DFT results

Calculations on Hf$_{2}$Zr$_{2}$V$_{3}$Fe$_{3}$W$_{2}$ (R3m, #160) with r2SCAN yield a magnetization M of 0.4 μB/atom.

With HISS, we obtain for a Fe atom occupying a Cu lattice site in AgCu$_{4}$ (C2/m, #12) (1 out of 24) a DOS within ~0.4 eV of E$_{F}$ of 0.201 states/eV per atom, a spin polarization ratio near the Fermi energy of -2.28 %, a M$_{tot}$ per cell of 3.031 Bohr magnetons and a maximum spin magnetic moment on a single atom of 3.053 Bohr magnetons.

With r2SCAN+SOC, we obtain for a (11$\bar{2}$0) slab of RhTeS$_{2}$ (R$\bar{3}$m, #166) (t$_{film}$ = 10.6 Å) a DOS within ~0.2 eV of E$_{F}$ of 0.378 states/eV per atom.

With MACE-MPA-0 (machine-learned potential), we obtain for a neutral Au vacancy in FeRh$_{4}$AuGa$_{2}$ (P4/mmm, #123) (32-atom supercell, referenced to the pure elements) a formation energy E$_{f}$ of 0.8 eV.

With r2SCAN, we obtain for In6AlP5Sb2 (R3m) a unit cell dimension a of 4.255 Å and a length of lattice vector c of 73.60 Å.

With r2SCAN, we obtain for a neutral Mg vacancy (next to 1 S and 3 Te) in MgZn$_{3}$S$_{2}$Te$_{2}$ (P3m1, #156) (48-atom simulation cell) (remark: doubtful) a M$_{tot}$ per cell of 0.221 Bohr magnetons and a maximum spin magnetic moment on a single atom of 0.043 Bohr magnetons.

Calculations on a (001) slab of AgNiO$_{2}$ (C2/c, #15) (t$_{film}$ = 7.4 Å) with HSE06 yield a calculated band-gap energy of 1.2 eV.

Calculations on a neutral K interstitial in KCuTe (P$\bar{6}$m2, #187) (24-atom supercell, referenced to the pure elements) with PBEsol yield a formation energy E$_{f}$ of 1.6 eV.

Calculations on a (10$\bar{1}$0) slab of YAuSi (P$\bar{6}$2m, #189) (t$_{film}$ = 12.0 Å) with HSE06 yield a DOS within ~0.2 eV of E$_{F}$ of 0.185 states/eV per atom.

With PBEsol, we obtain for MnCoAl$_{2}$ (Fm$\bar{3}$m, #225) a DOS within ~0.4 eV of E$_{F}$ of 1.040 states/eV per atom, a spin polarization ratio near the Fermi energy of -71.47 % and a maximum spin magnetic moment on a single atom of 1.488 Bohr magnetons.

With GAM, we obtain for a (11$\bar{2}$0) slab of YNi$_{4}$ZnSn$_{2}$ (R$\bar{3}$m, #166) (t$_{film}$ = 6.3 Å) (remark: doubtful: it includes the strain energy of another functional's geometry) a specific surface energy of 1.2 J m⁻².

Calculations on a (010) slab of Y$_{6}$SbTe$_{3}$S$_{2}$ (C2/m, #12) (t$_{film}$ = 12.3 Å) with HSE06 yield a calculated band-gap energy of 0.0 eV.